Calculated properties

When Au2AgZn [R-3m, #166] is calculated with LDA, the density of electronic states g(E) within roughly 0.2 eV on either side of the Fermi level is 0.284 states/eV per atom and the mean magnitude of the group velocity on the Fermi surface is 10.87 10⁵ m/s. We ran r2SCAN+SOC on MgRuIrAl [F-43m] and found that its density of electronic states g(E) within roughly 0.2 eV on either side of the Fermi level is 0.770 states/eV per atom and its mean magnitude of the group velocity on the Fermi surface is 5.369 10⁵ m/s. When Pd2Ag2Al [I4/mmm] (+1.5% shear strain between [100] and [001]) is calculated with WC, the density of electronic states g(E) within roughly 0.2 eV on either side of the Fermi level is 0.292 states/eV per atom, the E_strained − E_unstrained is 0.825 meV atom⁻¹ and the shear stress is 1.192 GPa. We ran TASK on C54 TiSi2 [Fddd] (-1% biaxial strain in the (010) plane) and found that its density of electronic states g(E) within roughly 0.2 eV on either side of the Fermi level is 0.314 states/eV per atom. We ran TM on Pd4Zn3Al [I4/mmm, #139] (remark: doubtful: the cell isn't fully relaxed) and found that its density of electronic states g(E) within roughly 0.2 eV on either side of the Fermi level is 0.348 states/eV per atom. When Ga5PBi3Sb [R3m] is calculated with r²SCAN, the density of electronic states g(E) within roughly 0.2 eV on either side of the Fermi level is 0.074 states/eV per atom. We ran HSE on PdNi2Ga [P4/mmm, #123] (biaxial ε_∥ = +0.8%, (110) plane) (remark: doubtful: it relaxed to a cell whose proportions differ from the given one's by over 8%) and found that its density of electronic states g(E) within roughly 0.2 eV on either side of the Fermi level is 0.249 states/eV per atom, its spin polarization ratio near the Fermi energy is 8.24 %, its largest on-site spin moment is 0.803 Bohr magnetons, its E_strained − E_unstrained is 1.516 meV atom⁻¹ and its mean biaxial stress (tension positive) is 2.376 GPa. We ran optB88-vdW on TiSnSe2Te2 [C2/m] (on the lattice of HfSnSe2Te2) and found that its density of electronic states g(E) within roughly 0.2 eV on either side of the Fermi level is 0.582 states/eV per atom. We ran HSEsol+SOC on InSnSb [P3m1, #156] and found that its density of electronic states g(E) within roughly 0.2 eV on either side of the Fermi level is 0.301 states/eV per atom and its mean magnitude of the group velocity on the Fermi surface is 10.37 10⁵ m/s. We ran r²SCAN on CuZn2Ge [Pmm2, #25] and found that its density of electronic states g(E) within roughly 0.2 eV on either side of the Fermi level is 0.274 states/eV per atom, its mean magnitude of the group velocity on the Fermi surface is 9.673 10⁵ m/s, its free-carrier plasma energy averaged over all directions is 7.777 eV and its ⟨ρλ⟩ (orientational average) is 9.410 10⁻¹⁶ Ω m². When Ca2CoPt3 [R-3m, #166] is calculated with r2SCAN+SOC (remark: not the ground state), the density of electronic states g(E) within roughly 0.2 eV on either side of the Fermi level is 0.509 states/eV per atom, the largest on-site spin moment is 1.911 Bohr magnetons and the largest magnitude of the atomic orbital moment μ_L is 0.089 Bohr magnetons. When Ti2WNi [Fm-3m, #225] (under uniaxial strain of +1.5% in the [001] direction, other dimensions fixed) is calculated with r²SCAN, the density of electronic states g(E) within roughly 0.2 eV on either side of the Fermi level is 0.454 states/eV per atom, the mean magnitude of the group velocity on the Fermi surface is 3.166 10⁵ m/s, the E_strained − E_unstrained is 3.010 meV atom⁻¹ and the uniaxial tensile stress (negative in compression) is 4.345 GPa.